First-principles data

According to G0W0 with spin-orbit coupling, orthorhombic BaAu₂SiTe₄ [I222] has a calculated energy gap of 0.89 eV.